Calculated properties

We ran DFT-PBEsol on ZnHfZr [I4mm, #107] (on the lattice of ZrTiZn) (remark: without LO-TO splitting) and found that its highest phonon wavenumber at q = 0 (without LO–TO splitting) is 215 cm^-1.